First-principles data

hydroxylated α-Al2O3(0001) slab carrying 15.3 bridging OH groups per square nanometer of surface, O atom (in C6H14O3V; bonded to C and V; accepting an H bond from O; one of 2 alike) of the adsorbed product of the step O-H* + VO(OiPr)3 → O-VO(OiPr)2* + iPrOH, θ = 0.73 nm⁻² / HSE06 ΔSCF on r2SCAN+rVV10 geometries (remark: not checked against measurements; the product may have lower forms) / core-level O 1s binding-energy shift (relative to O bonded to C and V in gaseous VO(OiPr)3) -0.84 eV
gas-phase reaction Hf(CH3)2Cp2 + HOSiH2OSiH2OH → Hf(OSiH2OSiH2OH)(CH3)2Cp + CpH, path: direct proton transfer from the second OH; second reactant: a molecular model of a pair of neighbouring silanols; surface modeled: silica / ωB97M-V//ωB97X-D3(BJ) (remark: not checked against measurements; part of the path wasn't followed, so the barrier may be higher) / enthalpy of the singlet transition state for step 1 of 2 relative to the separated reactants at 298 K 46.1 kJ/mol
antipolar Pbca phase of HfO2 with Y substituted on 6.25% of the cation sites and 1.56% of the O sites vacant for charge compensation, film constrained in plane to the (111) net of the polar phase, biaxially strained by +1%, own lowest-energy orientation, alloy modeled by one Hf30Y2O63 SQS / HSE06 on r2SCAN+rVV10 geometries (remark: not checked against measurements) / relative energy (polar Pca2_1 film = 0) -8.2 meV per formula unit
monoclinic hafnium(IV) oxide (space group P21/c, no. 14), Sr atom occupying a Hf lattice site (Sr_Hf), charge -1, spin 1/2, about C1 symmetry, nucleus: O with 1 O at 2.09 Å and 4 Hf at 2.18 to 2.43 Å, 2.09 Å from the atom with the most spin / HSE06 (remark: this charge is never the stable one) / p-projected spin magnetization within the atom's PAW sphere 0.348 electrons
aqueous cleavage of the Ge-Ge bond of GeH2-Ge on an edge of a ten-atom cage cut from germanium and capped with H, as on a (100) face (a cluster model of germanium) by water, 3 additional explicit water molecules, pure water, direct pathway without an adduct / ωB97M-V/C-PCM//B3LYP-D4 (remark: this method missed its lab check; no saddle was found, so a constrained structure stands in for it) / ΔG(TS1) vs. separated reactants (Ge-O forms, Ge-Ge breaks, H transfer, 25 °C) 174.3 kJ/mol
porous organosilicate glass (SiCOH) with two methyl groups to three Si (modelled as Si27C18O45H54), reaction Si-CH3 + H2S → Si-SH + CH4 of one molecule with one Si-CH3 bond, at one 1.84 Å bond picked for a low transition state, with the attacked Si bonded to 3 O and 1 C, and the leaving C to 3 H and 1 Si at angles of 111°, 111° and 112° to the bond / rev-vdW-DF2 on r2SCAN+rVV10 geometries (remark: barely checked against measurements; the glass is a bond-switching model; probably about 0.2 eV too low, to judge by coupled cluster on molecules) / saddle-point energy (isolated molecule + pristine glass taken as zero) 2.06 eV / reaction barrier measured from the molecule's most stable state beside the bond 2.38 eV
interstitial H near the interface of nitrided SiO2 on 4H-SiC(11-20), 2.3 Å into the amorphous SiO2 from interface 1, bonded to 1 N at charge +1, bonded to 1 Si at charge -1 / HSE06 (remark: one site in one model; a metastable level; its depth differs with its charge; this method missed its lab check) / Fermi level above the 4H-SiC VBM at which charge states 0 and -1 have equal formation energy 1.52 eV / 0/-1 ionization level below the CBM of 4H-SiC 1.61 eV / Fermi level above the amorphous SiO2 VBM at which charge states 0 and -1 have equal formation energy 4.07 eV / thermodynamic transition level (0/-1), energy below the conduction band minimum of amorphous SiO2 3.41 eV
clean AlN(10-10) surface, ordered monolayer of the alcohol C4H10O (R-OH → RO* + H*, R = butyl, H* on a surface anion), molecules packed at 2.59 per nm², 2 to a cell / r2SCAN+rVV10 on rev-vdW-DF2 geometries (remark: not checked against measurements) / energy change per molecule on reaction of the gas with the uncoated surface (negative if energy is released) -3.64 eV
aqueous Si–Si hydrolysis of the silicon model cluster Si(SiH3)F2–SiH3, model with 6 extra explicit waters, reacting associatively in pure water / LC-ωPBE-D3(BJ)/SMD//B3LYP-D4 (remark: this method missed its lab check) / largest free energy barrier at 25 °C measured from the reactants or any preceding minimum 76.4 kJ/mol / log10 of the Eyring rate constant per bond (s⁻¹) in pure water at 25 °C -0.6
molybdenum monocarbide (space group P-6m2, no. 187), Os atom occupying a Mo lattice site (Os_Mo) / r²SCAN / QTAIM atomic charge q(Os) 0.66 e / μ(Os) 0 μ_B / relaxation volume ΔV_rel -1.3 Å3 / nearest Os–C separation 2.17 Å / nearest Os–Mo separation 2.82 Å
amorphous In2O3, O atom (bonded to 4 In; 2.78 Å from the defect) at an O vacancy with one H 2.6 Å away (charge -1; as H on metal; the missing O was bonded to 4 In; the metals nearest to the vacant site are In at 1.8 Å, In at 2.1 Å, In at 2.3 Å, In at 3.0 Å and In at 3.9 Å) / r²SCAN (remark: not checked against measurements; a learned potential made the glass; it may ionize in a larger cell; metals trap two of the electrons, and in HSE06 such forms are almost never as stable as charge +1; without the cell's charged background, about 0.2 eV higher per unit of positive charge; with the core hole its sign may differ) / O 1s BE shift (initial state only) vs. mean O BE of the defect-free film -0.06 eV / ΔEB(O 1s, initial state) with respect to the same site in the defect-free cell -0.25 eV
clean TiN(100), C atom (in CH3In; bonded to 3 H and In) of the adsorbed product of the step InMe2* → InMe* + Me* (earlier: InMe3 dissociates at its bond to Me), θ = 0.86 nm⁻² / RPBE ΔSCF on r2SCAN+rVV10 geometries (remark: not checked against measurements; the program warned about the relaxation's electronic state; the product may have lower forms) / EB(C 1s) + Φ(adsorbate-free surface) − EB(C 1s, C bonded to 3 H and In in gas-phase InMe3) -2.79 eV
amorphous Ga-Zn oxide (Ga:Zn = 1:5), Ga atom (bonded to 4 O; 3.41 Å from the defect) at interstitial H (charge -1; as H on metal; nearest metals Zn at 1.7 Å, Zn at 1.8 Å, Zn at 2.9 Å, Zn at 3.0 Å and Ga at 3.1 Å) / r²SCAN (remark: such values missed their lab check; a learned potential made the glass; usually not the lowest form at this charge) / NQCC C_Q for Ga-71 16.4 MHz / EFG tensor asymmetry 0.36
NH2NH adsorbed on Mo(110) with a precoverage of 7.1 CO nm⁻², surface cell area 1.12 nm² / rev-vdW-DF2 / shortest adsorbate-to-substrate N–Mo bond distance 2.13 Å / intramolecular N–H bond length of the adsorbed species 1.03 Å / intramolecular N–N bond length of the adsorbed species 1.44 Å
cubic gallium monoarsenide, complex of a B atom occupying a Ga lattice site and a vacancy on the As sublattice (B_Ga–V_As), charge +1, Cs symmetry, local vibrational mode: the 3rd highest of 3 / r²SCAN / fraction of the mode's kinetic energy localized on the defect's B atom 0.92 / fraction of the mode's kinetic energy on an As atom 2.06 Å from the defect's B (larger fraction of 2 such atoms) 0.02 / kinetic energy distribution (KED) fraction for the more weakly contributing of 2 As atoms located 2.06 Å from the defect B 0.02 / tilt of the defect B atom's oscillation direction away from ⟨111⟩ 0 degrees
a shorted capacitor of wurtzite Al0.67Sc0.33N (0001) between Mo(110) electrodes, 8 cation planes thick, ordered alloy with zigzag chains of the rarer cation, bcc Mo strained to fit the film, abrupt single-domain model, with 1 N removed and 1 O added for each outermost cation at its top interface, polarized toward the top interface, planes counted from the interface that the polarization points away from / r2SCAN+rVV10 (remark: not checked against measurements) / out-of-plane polar offset Δz(cation–anion) at cation plane 1 0.53 Å / out-of-plane polar offset Δz(cation–anion) at cation plane 2 0.49 Å / out-of-plane polar offset Δz(cation–anion) at cation plane 3 0.50 Å / out-of-plane polar offset Δz(cation–anion) at cation plane 4 0.50 Å / out-of-plane polar offset Δz(cation–anion) at cation plane 5 0.50 Å / out-of-plane polar offset Δz(cation–anion) at cation plane 6 0.49 Å